Ag2B2S3Se (C2) | DFT-HSE06 | theoretical bandgap energy: 2.75 eV
rhombohedral Pb3Zn2S5 (R-3m) | DFT-r2SCAN | ρ: 6.863 g/cc | average nearest-neighbor distance: 2.746 Å | a-axis lattice constant: 3.930 Å | cell parameter along the c axis: 49.54 Å | avg. NN distance at the Zn site (6 neighbors): 2.624 Å
trigonal TiPtS3Te (P3m1) | rVV10 (remark: without LO-TO splitting) | highest phonon wavenumber at q = 0 (without LO–TO splitting): 335 cm^-1
BaSrAu4O4 (I-4m2) | DFT-r2SCAN | me*: 0.20 m_e